Calculations on an O vacancy defect next to a N-for-O substitution in zincite (ZnO) (charge +2, spin 1/2, about Cs symmetry, nucleus: Zn with 1 N at 1.88 Å and 2 O at 1.89 Å, 1.88 Å from the atom with the most spin) with DD-PBE0 on HSE06 geometries (remark: the isotropic part lacks core polarization) yield a ⁶⁷Zn isotropic hyperfine interaction A<sub>iso</sub> of -35.9 MHz and a ⁶⁷Zn anisotropic hyperfine constant b (A∥ = a + 2b) of -3.47 MHz.

With DD-PBE0 on HSE06 geometries, we obtain for interstitial Ga in InGaZnO4 (P2/m) (Ga and Zn ordered in rows, charge +2, spin 1/2, about Cs symmetry, nucleus: Zn with 5 O at 1.93 to 2.14 Å, 4.81 Å from the atom with the most spin, mean of 2 alike) (remark: this charge is never the stable one; the isotropic part lacks core polarization) a ⁶⁷Zn isotropic hyperfine interaction A<sub>iso</sub> of 7.64 MHz and a ⁶⁷Zn anisotropic hyperfine constant b (A∥ = a + 2b) of 0.27 MHz.